Relaxed structures from a DFT study of Ge on Al's site next to a vacancy of O in Al2O3 (R-3c)

They can include metastable forms and reference structures, such as a clean host or a free molecule. Learned potentials proposed many of the starting structures, and made any amorphous part.

A periodic cell (Al75GeO113, charge +2, net moment 1 μB), relaxed in HSE06:
189
Lattice="4.7596 10.9917 -4.3321 7.1393 -9.6178 -4.3321 -11.8989 -1.374 -4.3321" pbc="T T T"
Al 0.017 0.002 -11.095
Al 0.025 -2.765 -10.615
Al -2.373 1.387 -10.596
Al 2.385 1.377 -10.592
O 1.658 -2.863 -9.752
O -0.678 -1.263 -9.772
O -3.117 -5.366 -9.744
O -0.935 -4.103 -9.741
O -3.13 -2.82 -9.701
O 4.036 -1.264 -9.743
O -3.317 -0.012 -9.711
O 1.469 0.001 -9.75
O 6.22 -0.001 -9.747
O -0.733 1.246 -9.734
O 4.034 1.261 -9.75
O -3.111 2.858 -9.748
O 1.648 2.856 -9.747
O -0.927 4.106 -9.744
O -3.109 5.379 -9.748
Al -2.285 -1.36 -9.037
Al -4.775 -5.499 -8.909
Al -0.004 -5.493 -8.909
Al 2.39 -1.382 -8.911
Al 7.138 -1.375 -8.903
Al 0.002 2.743 -8.902
Al 4.76 2.749 -8.916
Al -4.76 2.8 -8.915
Al -2.401 6.858 -8.889
Al -4.852 0.134 -8.528
Al -4.759 -8.242 -8.424
Al -2.4 -4.141 -8.434
Al 2.387 -4.127 -8.43
Al 0.046 0.009 -8.443
Al 4.755 -0.001 -8.424
Al 9.523 0 -8.429
Al -2.373 4.124 -8.426
Al 2.377 4.107 -8.422
Al -4.755 8.246 -8.429
O -3.836 -9.614 -7.584
O -6.409 -8.357 -7.579
O -1.651 -8.355 -7.582
O 0.726 -6.758 -7.583
O -4.029 -6.75 -7.58
O -6.214 -5.492 -7.574
O -1.462 -5.487 -7.581
O 3.305 -5.502 -7.588
O -4.037 -4.212 -7.566
O 0.73 -4.238 -7.591
O 5.488 -4.232 -7.58
O -6.402 -2.639 -7.577
O -1.67 -2.611 -7.598
O 3.103 -2.636 -7.58
O 7.871 -2.627 -7.569
O 0.911 -1.375 -7.583
O 5.685 -1.364 -7.568
O 10.439 -1.37 -7.574
O -6.393 -0.108 -7.582
O -1.708 -0.135 -7.608
O 3.104 -0.115 -7.579
O 7.872 -0.11 -7.573
O -4.039 1.47 -7.589
O 0.722 1.479 -7.575
O 5.486 1.482 -7.582
O 10.244 1.481 -7.568
O -6.214 2.747 -7.588
O -1.459 2.745 -7.585
O 3.3 2.742 -7.583
O 8.067 2.747 -7.581
O -4.027 4.002 -7.582
O 0.727 4.003 -7.579
O 5.484 4.01 -7.591
O -6.409 5.606 -7.585
O -1.652 5.606 -7.575
O 3.109 5.602 -7.582
O -3.837 6.868 -7.583
O 0.928 6.867 -7.578
O -6.406 8.13 -7.596
O -1.659 8.133 -7.575
O -4.031 9.731 -7.584
Al 9.525 -2.753 -6.753
Al 7.135 1.377 -6.792
Al -7.147 -6.87 -6.744
Al -2.374 -6.873 -6.74
Al 2.38 -6.871 -6.745
Al 0.047 -2.773 -6.744
Al 4.759 -2.749 -6.744
Al -7.147 1.385 -6.732
Al -2.391 1.412 -6.75
Al 2.38 1.371 -6.736
Al -4.754 5.493 -6.742
Al -0.002 5.486 -6.73
Al 4.761 5.493 -6.739
Al -2.388 9.619 -6.732
Al -4.862 -2.872 -6.645
Al 0.001 -5.505 -6.26
Al 4.757 -5.494 -6.258
Al -7.153 -1.368 -6.256
Ge -2.376 -1.398 -6.253
Al 2.388 -1.367 -6.258
Al 7.131 -1.372 -6.254
Al 0.002 2.748 -6.253
Al -9.523 2.751 -6.256
Al -4.776 2.75 -6.254
Al 4.74 2.759 -6.275
Al 7.142 6.876 -6.264
Al 2.38 -9.619 -6.249
Al -4.756 -5.545 -6.249
Al -2.379 6.865 -6.247
Al 2.378 6.867 -6.241
O -3.139 0.078 -5.459
O 4.033 -9.731 -5.417
O 1.653 -8.133 -5.421
O 6.41 -8.133 -5.416
O -0.926 -6.87 -5.418
O 3.835 -6.872 -5.42
O -3.109 -5.613 -5.411
O 1.65 -5.605 -5.422
O 6.407 -5.608 -5.412
O -5.486 -4.046 -5.379
O -0.732 -3.997 -5.428
O 4.029 -4.008 -5.418
O -8.052 -2.75 -5.417
O -3.301 -2.771 -5.426
O 1.443 -2.738 -5.416
O 6.215 -2.743 -5.41
O -10.243 -1.484 -5.425
O -5.464 -1.507 -5.446
O -0.749 -1.47 -5.441
O 4.034 -1.485 -5.413
O -7.864 0.114 -5.418
O 1.649 0.111 -5.413
O 6.431 0.126 -5.371
O -10.443 1.379 -5.413
O -5.684 1.369 -5.417
O -0.943 1.357 -5.429
O 3.843 1.376 -5.414
O -7.871 2.641 -5.416
O -3.115 2.613 -5.418
O 1.65 2.631 -5.413
O 6.407 2.678 -5.449
O -5.493 4.234 -5.419
O -0.73 4.227 -5.413
O 4.028 4.239 -5.418
O -3.302 5.489 -5.417
O 1.455 5.495 -5.41
O 6.211 5.512 -5.42
O -0.726 6.757 -5.41
O 4.029 6.763 -5.417
O 1.651 8.358 -5.415
O 6.413 8.36 -5.427
O 3.837 9.619 -5.421
Al 4.761 -8.241 -4.579
Al 2.38 -4.126 -4.578
Al -9.519 0.002 -4.576
Al -4.791 -0.004 -4.557
Al 0.012 0.026 -4.554
Al 4.748 -0.004 -4.572
Al -2.378 4.123 -4.573
Al 2.377 4.121 -4.572
Al 4.766 8.246 -4.585
Al -2.358 -4.164 -4.545
Al 2.378 -6.866 -4.098
Al 0.009 -2.768 -4.069
Al 4.751 -2.757 -4.102
Al -7.145 1.379 -4.088
Al -2.368 1.397 -4.067
Al 2.384 1.381 -4.09
Al 0.001 5.498 -4.084
Al 4.752 5.498 -4.094
Al -4.776 -2.759 -4.022
O 3.107 -5.383 -3.253
O 0.923 -4.128 -3.253
O -1.653 -2.859 -3.264
O 3.105 -2.858 -3.256
O -4.027 -1.267 -3.26
O 0.719 -1.26 -3.264
O -6.216 -0.009 -3.258
O -1.465 -0.002 -3.266
O 3.312 0.002 -3.25
O -4.027 1.25 -3.265
O 0.727 1.265 -3.251
O -1.645 2.865 -3.249
O 3.11 2.862 -3.249
O 0.925 4.126 -3.244
O 3.109 5.385 -3.246
Al -2.376 -1.374 -2.402
Al 2.377 -1.374 -2.411
Al 0.004 2.754 -2.402
Al 0.002 0.004 -1.918

A periodic cell (Al75GeO113, charge +3), relaxed in HSE06:
189
Lattice="4.7596 10.9917 -4.3321 7.1393 -9.6178 -4.3321 -11.8989 -1.374 -4.3321" pbc="T T T"
Al -0.001 -0.003 -11.075
Al 0.012 -2.755 -10.602
Al -2.376 1.382 -10.593
Al 2.363 1.376 -10.575
O -3.106 -5.385 -9.754
O -0.914 -4.133 -9.77
O -3.109 -2.862 -9.754
O 1.658 -2.874 -9.752
O -0.923 4.137 -9.759
O -3.11 5.393 -9.752
O -0.723 -1.258 -9.75
O 4.032 -1.277 -9.741
O -3.297 0.004 -9.738
O 1.453 -0.002 -9.74
O 6.212 -0.012 -9.741
O -0.739 1.26 -9.723
O 4.025 1.253 -9.736
O -3.105 2.858 -9.738
O 1.648 2.865 -9.739
Al -2.373 -1.38 -8.987
Al -4.762 -5.491 -8.908
Al 0.022 -5.48 -8.919
Al 2.378 -1.385 -8.905
Al 7.14 -1.391 -8.895
Al 4.742 2.749 -8.887
Al -4.76 2.761 -8.928
Al 0.009 2.766 -8.922
Al -2.396 6.884 -8.911
Al -2.369 -4.164 -8.462
Al -2.376 4.163 -8.456
Al -4.758 -8.233 -8.41
Al 2.398 -4.126 -8.437
Al -4.756 -0.007 -8.421
Al 0.017 -0.003 -8.425
Al 4.751 -0.003 -8.391
Al 9.524 0 -8.414
Al 2.384 4.123 -8.412
Al -4.767 8.24 -8.424
O -1.587 -2.692 -7.65
O -3.851 -9.618 -7.578
O -6.413 -8.352 -7.584
O -1.697 -8.349 -7.567
O 0.732 -6.775 -7.586
O -4.034 -6.747 -7.577
O -6.213 -5.478 -7.578
O -1.445 -5.513 -7.592
O 3.318 -5.52 -7.604
O 0.755 -4.263 -7.594
O -4.012 -4.229 -7.588
O 5.489 -4.223 -7.583
O -6.407 -2.619 -7.566
O 3.11 -2.642 -7.583
O 7.873 -2.632 -7.588
O 0.924 -1.381 -7.584
O 5.686 -1.371 -7.575
O 10.444 -1.373 -7.593
O -6.409 -0.111 -7.568
O 3.103 -0.116 -7.574
O 7.87 -0.106 -7.585
O 0.709 1.486 -7.562
O 5.493 1.486 -7.575
O 10.246 1.489 -7.58
O -6.192 2.723 -7.569
O 3.3 2.746 -7.574
O 8.063 2.748 -7.585
O -1.424 2.811 -7.609
O -4.009 3.985 -7.577
O 0.739 4.017 -7.577
O 5.488 4.006 -7.576
O -6.402 5.601 -7.588
O -1.641 5.628 -7.594
O 3.112 5.611 -7.581
O -3.832 6.869 -7.586
O 0.929 6.868 -7.584
O -6.415 8.129 -7.586
O -1.648 8.155 -7.585
O -4.045 9.73 -7.576
O -3.808 -1.366 -7.517
O -1.68 -0.131 -7.526
O -3.992 1.426 -7.513
Al -2.291 1.479 -6.877
Al -7.136 -6.859 -6.753
Al -4.758 -2.775 -6.772
Al 0.076 -2.79 -6.756
Al 9.527 -2.751 -6.761
Al -7.171 1.367 -6.774
Al -4.758 5.491 -6.751
Al -2.399 -6.856 -6.723
Al 2.364 -6.833 -6.722
Al 4.76 -2.744 -6.738
Al 2.38 1.372 -6.739
Al 7.142 1.375 -6.735
Al 0.004 5.496 -6.736
Al 4.76 5.495 -6.738
Al -2.437 9.577 -6.691
Al -2.267 -1.605 -6.419
Al -4.759 -5.494 -6.265
Al -0.012 -5.509 -6.257
Al -7.193 -1.366 -6.29
Al 2.389 -1.369 -6.256
Al 7.137 -1.378 -6.259
Al -4.736 2.747 -6.276
Al -9.521 2.755 -6.265
Al 0.031 2.767 -6.266
Al -2.375 6.857 -6.261
Al 2.384 6.865 -6.251
Al 7.136 6.875 -6.262
Al 4.77 -5.475 -6.239
Al 4.761 2.749 -6.247
Al 2.379 -9.623 -6.087
O 4.041 -9.723 -5.422
O 1.651 -8.124 -5.414
O 6.406 -8.133 -5.43
O -0.926 -6.874 -5.413
O 3.835 -6.887 -5.449
O -3.111 -5.597 -5.415
O 1.65 -5.61 -5.421
O 6.415 -5.605 -5.402
O -5.483 -3.972 -5.424
O -0.727 -4.01 -5.43
O 4.028 -4.008 -5.416
O -8.063 -2.735 -5.417
O -3.294 -2.723 -5.42
O 1.455 -2.746 -5.419
O 6.217 -2.743 -5.411
O -10.248 -1.485 -5.422
O -0.754 -1.5 -5.437
O 4.034 -1.483 -5.411
O -5.497 -1.432 -5.388
O -7.863 0.127 -5.398
O 1.636 0.11 -5.417
O 6.427 0.112 -5.395
O -5.651 1.348 -5.388
O -1.016 1.315 -5.434
O -10.437 1.375 -5.413
O 3.833 1.374 -5.413
O -3.097 2.514 -5.404
O -7.849 2.634 -5.425
O 1.642 2.63 -5.407
O 6.423 2.634 -5.398
O -5.467 4.21 -5.423
O -0.735 4.216 -5.417
O 4.037 4.232 -5.407
O -3.296 5.476 -5.43
O 1.454 5.495 -5.415
O 6.219 5.499 -5.413
O -0.728 6.751 -5.419
O 4.03 6.76 -5.418
O 1.638 8.374 -5.443
O 6.408 8.362 -5.424
O 3.832 9.631 -5.433
Al 4.773 -8.232 -4.562
Al -2.364 -4.136 -4.563
Al 2.382 -4.121 -4.572
Al -9.542 -0.012 -4.564
Al -0.01 -0.027 -4.59
Al 4.758 0.005 -4.588
Al 2.382 4.124 -4.575
Al -2.367 4.153 -4.567
Al 4.76 8.243 -4.583
Ge -5.007 -0.011 -4.395
Al 2.377 -6.864 -4.074
Al -4.763 -2.814 -4.09
Al -0.002 -2.764 -4.091
Al 4.756 -2.741 -4.092
Al -7.266 1.447 -4.078
Al 2.359 1.368 -4.097
Al 0.007 5.497 -4.085
Al 4.765 5.493 -4.091
Al -2.285 1.501 -3.992
O 3.113 -5.383 -3.254
O 0.923 -4.126 -3.254
O -1.659 -2.856 -3.26
O 3.104 -2.855 -3.254
O 0.699 -1.256 -3.26
O -4.063 -1.238 -3.307
O -1.535 -0.005 -3.325
O 3.289 0.003 -3.25
O -4.015 1.21 -3.319
O 0.689 1.259 -3.264
O 3.094 2.852 -3.251
O 3.117 5.375 -3.251
O -6.306 0.047 -3.18
O -1.613 2.917 -3.225
O 0.928 4.127 -3.246
Al -2.358 -1.38 -2.399
Al 2.363 -1.382 -2.415
Al 0.033 2.764 -2.378
Al 0.015 0.008 -1.919

A periodic cell (Al75GeO113, charge +1), relaxed in HSE06:
189
Lattice="4.7596 10.9917 -4.3321 7.1393 -9.6178 -4.3321 -11.8989 -1.374 -4.3321" pbc="T T T"
Al 0 0.002 -11.071
Al 0.001 -2.751 -10.59
Al -2.381 1.378 -10.596
Al 2.383 1.371 -10.585
O -0.919 -4.129 -9.75
O -0.924 4.125 -9.752
O -3.104 -5.386 -9.747
O -3.112 -2.864 -9.749
O 1.65 -2.861 -9.746
O -0.734 -1.258 -9.737
O 4.028 -1.264 -9.746
O -3.303 0.002 -9.741
O 1.449 0.001 -9.74
O 6.218 -0.003 -9.747
O -0.74 1.26 -9.727
O 4.023 1.259 -9.732
O -3.109 2.858 -9.739
O 1.652 2.857 -9.744
O -3.111 5.387 -9.749
Al -4.759 -5.492 -8.904
Al 0.006 -5.512 -8.905
Al -2.389 -1.381 -8.948
Al 2.38 -1.373 -8.906
Al 7.136 -1.369 -8.909
Al 4.765 2.745 -8.907
Al -4.764 2.755 -8.916
Al 0.008 2.757 -8.915
Al -2.386 6.876 -8.906
Al -4.761 -8.242 -8.413
Al -2.373 -4.145 -8.44
Al 2.381 -4.121 -8.425
Al -4.763 -0.004 -8.436
Al 0 -0.002 -8.42
Al 4.758 0.002 -8.426
Al 9.513 0.004 -8.423
Al -2.381 4.147 -8.443
Al 2.385 4.12 -8.422
Al -4.763 8.246 -8.42
O -3.841 -9.616 -7.576
O -6.411 -8.356 -7.577
O -1.645 -8.361 -7.581
O -4.028 -6.758 -7.577
O 0.739 -6.764 -7.584
O -6.216 -5.491 -7.581
O -1.451 -5.505 -7.585
O 3.313 -5.495 -7.588
O -4.023 -4.236 -7.584
O 0.736 -4.245 -7.583
O 5.489 -4.219 -7.581
O -1.632 -2.653 -7.606
O -6.418 -2.635 -7.58
O 3.102 -2.635 -7.58
O 7.87 -2.633 -7.582
O -3.835 -1.381 -7.562
O 0.913 -1.375 -7.577
O 5.681 -1.37 -7.579
O 10.442 -1.37 -7.58
O -6.406 -0.114 -7.574
O 3.102 -0.113 -7.577
O 7.868 -0.111 -7.577
O 0.709 1.485 -7.564
O 5.486 1.487 -7.576
O 10.246 1.487 -7.578
O -6.205 2.738 -7.579
O 3.299 2.748 -7.575
O 8.063 2.749 -7.578
O -1.442 2.785 -7.594
O -4.023 4 -7.576
O 0.733 4.011 -7.579
O 5.488 4.009 -7.577
O -6.409 5.606 -7.581
O -1.65 5.613 -7.585
O 3.109 5.608 -7.579
O -3.84 6.868 -7.584
O 0.923 6.868 -7.582
O -6.415 8.132 -7.578
O -1.657 8.129 -7.581
O -4.036 9.728 -7.577
O -1.689 -0.111 -7.531
O -4.013 1.458 -7.547
Al -2.338 1.458 -6.81
Al -7.14 -6.866 -6.748
Al -2.373 -6.877 -6.741
Al 2.378 -6.855 -6.726
Al -4.776 -2.776 -6.749
Al 0.029 -2.77 -6.742
Al 4.756 -2.738 -6.74
Al 9.521 -2.749 -6.748
Al -7.154 1.369 -6.744
Al 2.379 1.373 -6.739
Al 7.136 1.374 -6.749
Al -4.761 5.5 -6.742
Al -0.001 5.498 -6.738
Al 4.758 5.494 -6.737
Al -2.378 9.623 -6.737
Al 2.36 -9.615 -6.305
Al -4.754 -5.503 -6.258
Al -0.001 -5.505 -6.258
Al -2.34 -1.492 -6.345
Al -7.163 -1.372 -6.264
Al 2.378 -1.368 -6.257
Al 7.135 -1.376 -6.263
Al -9.506 2.75 -6.253
Al 4.757 2.747 -6.257
Al -4.761 2.763 -6.267
Al 0.012 2.759 -6.258
Al -2.38 6.875 -6.259
Al 2.381 6.867 -6.251
Al 7.135 6.873 -6.259
Al 4.766 -5.477 -6.241
O 4.024 -9.732 -5.423
O 1.658 -8.125 -5.414
O 6.406 -8.129 -5.421
O -0.921 -6.873 -5.413
O 3.844 -6.858 -5.411
O -3.106 -5.608 -5.414
O 1.651 -5.602 -5.415
O 6.416 -5.602 -5.405
O -5.487 -4.007 -5.417
O -0.731 -4.009 -5.421
O 4.026 -4.002 -5.413
O -8.066 -2.747 -5.416
O -3.302 -2.744 -5.42
O 1.447 -2.742 -5.413
O 6.215 -2.745 -5.413
O -10.248 -1.48 -5.416
O -5.501 -1.501 -5.414
O -0.76 -1.486 -5.42
O 4.026 -1.482 -5.415
O -7.859 0.11 -5.414
O 1.633 0.113 -5.414
O 6.414 0.112 -5.408
O -1.004 1.339 -5.418
O -10.437 1.375 -5.413
O -5.656 1.364 -5.409
O 3.83 1.373 -5.412
O -7.846 2.621 -5.421
O -3.105 2.586 -5.407
O 1.639 2.632 -5.407
O 6.415 2.635 -5.407
O -5.481 4.23 -5.416
O -0.735 4.225 -5.414
O 4.032 4.232 -5.41
O -3.302 5.494 -5.421
O 1.455 5.493 -5.414
O 6.217 5.499 -5.412
O -0.728 6.755 -5.417
O 4.031 6.758 -5.413
O 1.652 8.354 -5.415
O 6.406 8.36 -5.417
O 3.836 9.625 -5.421
Ge -4.449 -0.02 -4.851
Al 4.752 -8.246 -4.577
Al -2.378 -4.131 -4.564
Al 2.376 -4.12 -4.57
Al -9.512 0.004 -4.565
Al -0.017 -0.013 -4.574
Al 4.755 0 -4.577
Al 2.38 4.122 -4.569
Al -2.378 4.151 -4.567
Al 4.756 8.246 -4.573
Al 2.378 -6.87 -4.089
Al -4.772 -2.764 -4.074
Al -0.007 -2.757 -4.085
Al 4.754 -2.748 -4.093
Al -7.103 1.334 -4.068
Al 2.367 1.37 -4.092
Al 0.005 5.503 -4.087
Al 4.761 5.496 -4.091
Al -2.333 1.471 -3.994
O 3.101 -2.857 -3.25
O -4.021 -1.28 -3.255
O 0.71 -1.257 -3.252
O -1.496 0.004 -3.283
O 0.705 1.265 -3.257
O 3.106 -5.382 -3.247
O 0.92 -4.123 -3.248
O -1.653 -2.862 -3.248
O -6.222 -0.003 -3.21
O 3.294 0.001 -3.25
O -3.985 1.286 -3.224
O -1.62 2.909 -3.23
O 3.102 2.855 -3.25
O 0.929 4.129 -3.245
O 3.114 5.381 -3.247
Al -2.378 -1.378 -2.394
Al 2.37 -1.375 -2.407
Al 0.026 2.765 -2.384
Al 0.005 0.007 -1.918

A periodic cell (Al75GeO113, net moment 1 μB), relaxed in HSE06:
189
Lattice="4.7596 10.9917 -4.3321 7.1393 -9.6178 -4.3321 -11.8989 -1.374 -4.3321" pbc="T T T"
Al -0.001 -0.001 -11.078
Al -0.004 -2.744 -10.584
Al -2.376 1.361 -10.585
Al 2.383 1.374 -10.592
O -0.914 -4.142 -9.777
O -3.106 -2.862 -9.756
O -0.72 -1.251 -9.763
O -3.311 -0.007 -9.757
O 1.469 0.002 -9.75
O -0.703 1.29 -9.788
O 1.661 2.86 -9.75
O -0.922 4.13 -9.758
O -3.109 -5.388 -9.75
O 1.653 -2.865 -9.749
O 4.032 -1.265 -9.747
O 6.218 -0.003 -9.747
O 4.033 1.262 -9.746
O -3.104 2.854 -9.742
O -3.113 5.38 -9.747
Al -4.757 -5.495 -8.907
Al 0 -5.491 -8.907
Al 2.381 -1.378 -8.902
Al 7.139 -1.38 -8.9
Al 4.759 2.749 -8.902
Al -4.759 2.751 -8.907
Al 0.011 2.761 -8.925
Al -2.391 6.87 -8.907
Al -2.367 -1.377 -8.826
Al 0.017 0.01 -8.45
Al -4.757 -8.245 -8.421
Al -2.374 -4.116 -8.433
Al 2.374 -4.122 -8.42
Al -4.77 -0.006 -8.442
Al 4.761 -0.001 -8.417
Al 9.52 -0.003 -8.416
Al -2.38 4.144 -8.442
Al 2.386 4.117 -8.425
Al -4.76 8.244 -8.42
O -1.615 -2.666 -7.659
O -1.637 0.005 -7.705
O -3.831 -9.62 -7.591
O -6.412 -8.356 -7.591
O -1.653 -8.356 -7.581
O -4.03 -6.762 -7.582
O 0.729 -6.759 -7.58
O -6.219 -5.499 -7.588
O -1.457 -5.502 -7.587
O 3.307 -5.503 -7.588
O -4.034 -4.244 -7.584
O 0.728 -4.235 -7.581
O 5.489 -4.236 -7.583
O -6.423 -2.639 -7.583
O 3.113 -2.64 -7.586
O 7.87 -2.639 -7.585
O -3.907 -1.392 -7.633
O 0.927 -1.368 -7.584
O 5.684 -1.377 -7.585
O 10.446 -1.376 -7.59
O -6.419 -0.11 -7.584
O 3.113 -0.114 -7.581
O 7.867 -0.115 -7.589
O -4.02 1.462 -7.554
O 0.735 1.497 -7.582
O 5.491 1.489 -7.583
O 10.248 1.487 -7.591
O -6.21 2.741 -7.579
O 3.306 2.747 -7.58
O 8.063 2.747 -7.584
O -1.432 2.797 -7.6
O -4.023 3.998 -7.579
O 0.739 4.014 -7.581
O 5.489 4.01 -7.577
O -6.406 5.604 -7.586
O -1.652 5.612 -7.581
O 3.111 5.603 -7.578
O -3.838 6.865 -7.581
O 0.919 6.857 -7.562
O -6.408 8.131 -7.587
O -1.658 8.132 -7.577
O -4.027 9.729 -7.58
Al -4.767 -2.759 -6.761
Al -0.048 -2.729 -6.754
Al -2.324 1.439 -6.842
Al -7.135 -6.874 -6.749
Al -2.379 -6.866 -6.74
Al 2.371 -6.859 -6.727
Al 4.762 -2.745 -6.74
Al 9.522 -2.744 -6.737
Al -7.144 1.371 -6.74
Al 2.387 1.368 -6.741
Al 7.146 1.369 -6.74
Al -4.762 5.489 -6.738
Al -0.001 5.491 -6.735
Al 4.761 5.494 -6.734
Al -2.385 9.615 -6.73
Al -4.76 -5.492 -6.262
Al -0.002 -5.485 -6.262
Al 4.763 -5.493 -6.253
Al -7.139 -1.372 -6.263
Al 2.37 -1.388 -6.257
Al 7.148 -1.372 -6.251
Al -4.761 2.733 -6.254
Al 4.764 2.747 -6.257
Al -9.518 2.752 -6.257
Al 0.018 2.751 -6.266
Al -2.381 6.867 -6.257
Al 2.376 6.866 -6.252
Al 7.138 6.869 -6.26
Al 2.38 -9.617 -6.232
Ge -2.544 -1.152 -5.921
O 4.033 -9.731 -5.416
O 1.651 -8.132 -5.408
O 6.41 -8.137 -5.426
O -0.918 -6.868 -5.414
O 3.839 -6.869 -5.417
O -3.109 -5.617 -5.413
O 1.652 -5.612 -5.414
O 6.414 -5.611 -5.417
O -5.515 -4.02 -5.42
O -0.734 -4.011 -5.415
O 4.036 -4.015 -5.416
O -3.365 -2.833 -5.381
O 1.482 -2.769 -5.413
O -8.063 -2.744 -5.413
O 6.217 -2.748 -5.417
O -10.243 -1.483 -5.41
O -5.488 -1.485 -5.41
O -0.61 -1.503 -5.371
O 4.028 -1.49 -5.418
O -7.867 0.111 -5.413
O 1.663 0.118 -5.414
O 6.391 0.114 -5.437
O -0.968 1.338 -5.436
O -10.44 1.372 -5.419
O -5.69 1.374 -5.407
O 3.838 1.377 -5.416
O -7.868 2.634 -5.416
O -3.1 2.595 -5.422
O 1.648 2.634 -5.411
O 6.412 2.641 -5.41
O -5.481 4.225 -5.415
O -0.729 4.221 -5.416
O 4.033 4.232 -5.413
O -3.301 5.488 -5.419
O 1.456 5.49 -5.41
O 6.219 5.494 -5.413
O -0.731 6.751 -5.412
O 4.031 6.756 -5.417
O 1.651 8.354 -5.415
O 6.414 8.354 -5.412
O 3.836 9.618 -5.42
Al 4.762 -8.243 -4.57
Al -2.368 -4.147 -4.56
Al 2.387 -4.127 -4.576
Al -9.518 -0.001 -4.572
Al 0.026 0.003 -4.562
Al 4.755 -0.005 -4.579
Al -2.378 4.129 -4.573
Al 2.382 4.122 -4.569
Al 4.762 8.241 -4.571
Al -4.811 0.008 -4.524
Al 2.38 -6.872 -4.086
Al -4.778 -2.776 -4.082
Al 0.024 -2.751 -4.09
Al 4.758 -2.751 -4.095
Al -7.154 1.385 -4.089
Al -2.383 1.417 -4.055
Al 2.387 1.374 -4.093
Al 0.004 5.495 -4.088
Al 4.76 5.494 -4.088
O -1.652 -2.859 -3.255
O -4.034 -1.27 -3.251
O -1.483 -0.006 -3.281
O 0.72 1.263 -3.258
O 3.108 5.38 -3.253
O 3.11 -5.388 -3.249
O 0.927 -4.128 -3.244
O 3.112 -2.865 -3.244
O 0.738 -1.257 -3.221
O -6.224 0.006 -3.238
O 3.3 0.001 -3.248
O -4.033 1.266 -3.23
O -1.643 2.869 -3.248
O 3.107 2.858 -3.249
O 0.922 4.119 -3.248
Al -2.381 -1.381 -2.396
Al 2.388 -1.376 -2.4
Al 0.009 2.75 -2.399
Al 0.011 -0.007 -1.917
